Computed values

1. amorphous TiO2, reaction Ti-O + H2O → Ti-OH + H-O of one molecule with one Ti-O bond, at one 1.88 Å bond picked for a low transition state, with the attacked Ti bonded to 5 O, and the leaving O to 3 Ti at angles of 101° and 127° to the bond, with the molecule beside it, before it reacts: r2SCAN+rVV10 (remark: a learned potential made the glass; other bonds change too) Bader charge of the attacked Ti 2.32 e, Bader charge of the leaving O -1.16 e, Bader charge of the molecule's O -1.30 e, Bader charge of the transferred H 0.68 e